Calculated properties

Task: estimate the HSE06@PBE result for the (110) surface of Na2S [Fm-3m] (6.8 Å film).
Answer: ionization energy 5.25 eV

Task: estimate the PBE result for HfB2 [Cmmm].
Answer: density 11.14 g/cm³, mean distance to the nearest neighbour 2.048 Å and mean distance from Hf to its 12 nearest neighbours 2.516 Å
In experiments on HfB2 (AlB2 type, P6/mmm), the density is 11.2 g/cm³ (X-ray density).

Q: What does PBE+D3(BJ) give for c-boron arsenide(110) surface (13.5 Å thick layer)?
A: The ionization energy is 5.09 eV.

Q: What does r2SCAN give for the (001) surface of Ni [Fm-3m] (10.6 Å film)?
A: The surface energy is 2.56 J/m2.
In the lab, Ni (Fm-3m) shows a mean surface energy of 2.28 J/m² (solid-vapor surface).

Task: estimate the r2SCAN result for ordered Sn0.2Si0.8 [C2/m].
Answer: energy of formation 0.09 eV/atom

Q: What does LDA give for GaPb2Sn2(100) surface [P2/c] (18.3 Å thick layer)?
A: The work function is 4.01 eV.

Task: estimate the PBE result for alpha-titanium(11-20) surface [P63/mmc] (7.3 Å thick layer).
Answer: surface energy 1.88 J/m2
Experimentally, Ti (P63/mmc) has a mean surface energy of 1.7 J/m².

Q: What does MACE-MPA-0 (machine-learned potential) give for the (001) surface of ScAlO3 perovskite [Pnma] (7.5 Å film)?
A: The surface energy is 1.59 J/m2.

Q: What does LDA give for Pb substituting for Zr in ZrTiN2 [R-3m] (14.3% Pb)?
A: The lattice constant a is 3.110 Å, the lattice constant c is 15.27 Å, the mean distance from the doped site to its 6 nearest neighbours is 2.410 Å and the change in volume per atom is 3.108 %.

Task: estimate the PBE result for the (010) surface of ZrTiSi2 [Pmn21] (6.7 Å film).
Answer: density of states within about 0.2 eV of the Fermi level 0.511 states/eV per atom

Task: estimate the LDA result for a sheet of WReS4 [Cm] (2 layers).
Answer: work function 4.53 eV

Q: What does PET-OMat-S (machine-learned potential) give for a neutral N self-interstitial (N_i) in GaAl2N3 [P-3m1] (24-atom cell, μ_i = μ_i(pure element))?
A: The defect formation energy is 4.26 eV.

Task: estimate the PBEsol result for YScN2(110) surface [P4/mmm] (11.7 Å thick layer).
Answer: mean distance to the nearest neighbour 2.259 Å, distance between the film's outermost nuclei 9.454 Å and shortest distance between two atoms 2.140 Å

Task: estimate the PBEsol result for neutral C on the Ti site (CTi) in TiSiC2 [R3m] (64-atom cell, μ_i = μ_i(pure element)).
Answer: defect formation energy 3.92 eV

Q: What does r2SCAN+D3(BJ) give for S-site I (IS) (site 3 of 4) in NbW2S4Se2 [Cm] (1 of 12 replaced)?
A: The substitution energy is 1.16 eV.

Task: estimate the PBEsol result for the (100) surface of MgBi2O6 [P42/mnm] (7.3 Å film).
Answer: ionization energy 7.85 eV

Task: estimate the MACE-MPA-0 (machine-learned potential) result for chalcopyrite copper gallium diselenide.
Answer: energy of formation -0.50 eV/atom
As measured, CuGaSe2 (I-42d) has a formation enthalpy of -316.6 kJ/mol.

Task: estimate the LDA result for spinel nickel germanate.
Answer: largest spin moment on one atom 1.528 μB
When it is measured, the ordered moment is 2.2 μB (cubic, for Ni, 4.2 K).

Task: estimate the PBE result for a neutral As vacancy (VAs) in SC16 gallium arsenide (arsenic-rich, 32 atoms/cell) (remark: doubtful: it includes the strain energy of another functional's geometry).
Answer: defect formation energy 1.64 eV

Q: What does r2SCAN give for the (11-20) surface of TaCo2Cu [P3m1] (8.0 Å film) (remark: doubtful: it includes the strain energy of another functional's geometry)?
A: The surface energy is 1.72 J/m2.

Task: estimate the HSE06@PBE result for a sheet of WMo2S6 [Cm] (4-layer slab).
Answer: theoretical band gap 1.44 eV

Task: estimate the PBEsol result for Hf substituting for Zr in ZrWCO [R3m] (1 in 7).
Answer: lattice constant a 3.130 Å, lattice constant c 16.46 Å, mean distance from the doped site to its 6 nearest neighbours 2.197 Å and change in volume per atom -0.058 %

Q: What does PBE give for ordered Hg0.5Zn0.5Se0.5Te0.5(11-20) surface [R3m] (4.4 Å thick layer)?
A: The surface energy is 0.06 J/m2.

Task: estimate the PBEsol result for a neutral O vacancy (next to 1 W) in WMoO6 [P4/nmm] (32-atom cell).
Answer: largest shift of a host atom 0.594 Å